DFT results

Task: estimate the harmonic transition-state theory on optB88-vdW//rev-vdW-DF2 result for the reaction Cu(P(CH3)3)(acac)* → Cu(P(CH3)3)* + acac* on Al-terminated θ-CuAl2(001) precovered with 15.9 Al per nm² (1.83 nm² cell, acac: acetylacetonate) (remark: the same calculation in rev-vdW-DF2 missed its lab check on clean surfaces' barriers; the saddle has no imaginary mode on a rigid slab; may be too fast, as any rise to the separated fragments isn't counted).
Answer: log10 γ at 300 °C, γ = reaction probability per gas-surface collision 0.0